First-principles data

compound & space group & method & exfoliation energy by the RPA [meV/Å²] \\
\hline
DySbTe$_2$Se & R3m & the RPA on parting layers (on PBEsol's orbitals, with r2SCAN+rVV10's spacing and relaxation) & 29.1 \\
Tl2S & P31m & the RPA on parting layers (on PBEsol's orbitals, with r2SCAN+rVV10's spacing and relaxation) & 19.7 \\